Calculated properties

At the r2SCAN+U+rVV10 level, Mn(H2PO4)2·2H2O (011) in P21/c (top layer a half layer of H4O2, then O, PO, H, HO, O, a half layer of H4O2 and H) shows a surface LUMO depth below the bulk conduction band minimum of 0.26 eV and a direction-averaged surface stress (tensile positive) of 0.5 N/m.
At the r2SCAN+U level, the (010) surface of MnFeSi2O6 in C2/c (ending in half a plane of Fe over 2 O) shows a surface LUMO depth below the bulk conduction band minimum of 0.50 eV and a direction-averaged surface stress (tensile positive) of 1.4 N/m.
At the r2SCAN+U level, the (010) surface of CrNbO4 in C2/m (ending in CrNbO4 over CrNbO4) shows a surface LUMO depth below the bulk conduction band minimum of 0.34 eV and a direction-averaged surface stress (tensile positive) of 1.4 N/m.
At the r2SCAN level, Zn2Si2As3P (100) in C2 (top layer a half layer of As, then ZnSi) shows a surface LUMO depth below the bulk conduction band minimum of 0.58 eV and a direction-averaged surface stress (tensile positive) of 1.2 N/m.
At the r2SCAN+rVV10 level, PtP2O6F2 (10-13) in P-3 (top layer F, then a half layer of O, P (out of PtP2), a half layer of O, F, O, a half layer of O, PtP (out of PtP2), a half layer of O, F, O, O and 2 O) shows a surface LUMO depth below the bulk conduction band minimum of 0.30 eV and a direction-averaged surface stress (tensile positive) of 0.2 N/m.
According to r2SCAN, chalcopyrite BeSiAs2 (101) (top layer a half layer of As, then Be) has a surface LUMO depth below the bulk conduction band minimum of 0.61 eV and a direction-averaged surface stress (tensile positive) of 2.8 N/m.
According to r2SCAN+U, Ba2MnO3 (10-1) in C2/c (top layer BaMn, then BaO2) has a surface LUMO depth below the bulk conduction band minimum of 0.80 eV and a direction-averaged surface stress (tensile positive) of 0.8 N/m.
At the r2SCAN+rVV10 level, C12H8FeN10 (20-1) in C2/m (top layer H, then H (out of NH), C, C (out of CH), H, a half layer of C, C, H (out of CH), N, N, N (out of NH), 2 C, 2 N and Fe) shows a surface LUMO depth below the bulk conduction band minimum of 0.27 eV and a direction-averaged surface stress (tensile positive) of -0.1 N/m.
At the r2SCAN level, chalcopyrite ZnSiP2 (101) (top layer a half layer of P, then Zn) shows a surface LUMO depth below the bulk conduction band minimum of 0.32 eV and a direction-averaged surface stress (tensile positive) of 2.8 N/m.
According to r2SCAN, LaCO (001) in C2/m (top layer O, then La) has a surface LUMO depth below the bulk conduction band minimum of 0.19 eV and a direction-averaged surface stress (tensile positive) of 3.4 N/m.
At the r2SCAN level, the (001) surface plane of Zn2O(SO4) in C2/m (top layer O, then S) shows a surface LUMO depth below the bulk conduction band minimum of 0.14 eV and a direction-averaged surface stress (tensile positive) of 1.1 N/m.
According to r2SCAN+rVV10, the (100) surface of Bi2OSe2 in P4/nmm (ending in Bi2OSe2 over Bi2OSe2) has a surface LUMO depth below the bulk conduction band minimum of 0.30 eV and a direction-averaged surface stress (tensile positive) of 0.4 N/m.
At the r2SCAN level, Sr3GaRhO6 (10-11) in R-3c (top layer a half layer of Rh, then O) shows a surface LUMO depth below the bulk conduction band minimum of 2.48 eV and a direction-averaged surface stress (tensile positive) of -0.5 N/m.
According to r2SCAN, the (110) surface of CsNbN2 in Fd-3m (ending in half a plane of N over CsNbN) has a surface LUMO depth below the bulk conduction band minimum of 1.60 eV and a direction-averaged surface stress (tensile positive) of 0.5 N/m.
At the r2SCAN level, the (10-11) surface of Ba3Lu4O9 in R32 (ending in 2 O over Ba) shows a surface LUMO depth below the bulk conduction band minimum of 0.52 eV and a direction-averaged surface stress (tensile positive) of 0.9 N/m.
According to r2SCAN, the (101) surface of BaGd2PdO5 in P4/mbm (ending in Gd over 2 O) has a surface LUMO depth below the bulk conduction band minimum of 1.39 eV and a direction-averaged surface stress (tensile positive) of 0.5 N/m.
At the r2SCAN+U level, KNa2FeO3 (001) in Pnma (top layer 2 Na, then O) shows a surface LUMO depth below the bulk conduction band minimum of 1.91 eV and a direction-averaged surface stress (tensile positive) of -0.7 N/m.
According to r2SCAN, the (0001) surface of Ag3MnSc3S8 in R-3m (ending in half a plane of Ag over 4 S) has a surface LUMO depth below the bulk conduction band minimum of 0.12 eV and a direction-averaged surface stress (tensile positive) of -0.5 N/m.
According to r2SCAN, the (110) surface of BeSiP2 in I-42d (ending in BeSiP2 over BeSiP2) has a surface LUMO depth below the bulk conduction band minimum of 0.62 eV and a direction-averaged surface stress (tensile positive) of 0.7 N/m.
According to r2SCAN, the (101) surface of Cu2FeGeSe4 in I-42m (ending in half a plane of Ge over Se) has a surface LUMO depth below the bulk conduction band minimum of 0.23 eV and a direction-averaged surface stress (tensile positive) of 0.6 N/m.
According to r2SCAN, Sr4AlTaO8 (111) in Cmmm (top layer a half layer of O, then 2 Sr) has a surface LUMO depth below the bulk conduction band minimum of 0.64 eV and a direction-averaged surface stress (tensile positive) of 1.1 N/m.
At the r2SCAN level, YBiO3 (010) in Pnma (top layer a half layer of BiO, then O) shows a surface LUMO depth below the bulk conduction band minimum of 0.12 eV and a direction-averaged surface stress (tensile positive) of 1.4 N/m.
At the r2SCAN level, the (010) surface of BeSiAsP in Cc (ending in SiAs over BeP) shows a surface LUMO depth below the bulk conduction band minimum of 0.63 eV and a direction-averaged surface stress (tensile positive) of 0.7 N/m.
According to r2SCAN+U, Na4FeO4 (112) in P-1 (top layer O (out of NaO), then Na, Na (out of NaO) and NaFe) has a surface LUMO depth below the bulk conduction band minimum of 0.14 eV and a direction-averaged surface stress (tensile positive) of 0.6 N/m.
According to r2SCAN, inverse spinel Zn2SnO4 (101) in Imma (top layer a half layer of Zn, then Zn and 4 O) has a surface LUMO depth below the bulk conduction band minimum of 0.16 eV and a direction-averaged surface stress (tensile positive) of -1.4 N/m.
According to r2SCAN, Mg5Se4S (010) in Immm (top layer Mg5Se4S, then Mg5Se4S) has a surface LUMO depth below the bulk conduction band minimum of 0.12 eV and a direction-averaged surface stress (tensile positive) of 1.5 N/m.
At the r2SCAN level, YScO3 (10-11) in P63/mmc (top layer a half layer of Y, then 2 O) shows a surface LUMO depth below the bulk conduction band minimum of 0.49 eV and a direction-averaged surface stress (tensile positive) of 0.7 N/m.
At the r2SCAN level, the (0001) surface plane of La2O2(CN2) in P-3m1 (top layer O, then La) shows a surface LUMO depth below the bulk conduction band minimum of 0.13 eV and a direction-averaged surface stress (tensile positive) of 3.7 N/m.
At the r2SCAN+U level, the (11-1) surface of FeO in C2/c (ending in O over 2 Fe) shows a surface LUMO depth below the bulk conduction band minimum of 0.49 eV and a direction-averaged surface stress (tensile positive) of 0.3 N/m.
At the r2SCAN level, Ba5ZrN4F2 (100) in Amm2 (top layer a half layer of BaF2, then Ba2N) shows a surface LUMO depth below the bulk conduction band minimum of 0.54 eV and a direction-averaged surface stress (tensile positive) of 0.6 N/m.
At the r2SCAN+rVV10 level, Al2TeS2 (110) in I41md (top layer S, then Al) shows a surface LUMO depth below the bulk conduction band minimum of 0.37 eV and a direction-averaged surface stress (tensile positive) of -0.3 N/m.
According to r2SCAN, CuGeO3 (100) in P21/c (top layer a half layer of O, then a half layer of Ge, a half layer of O and O) has a surface LUMO depth below the bulk conduction band minimum of 0.34 eV and a direction-averaged surface stress (tensile positive) of 2.7 N/m.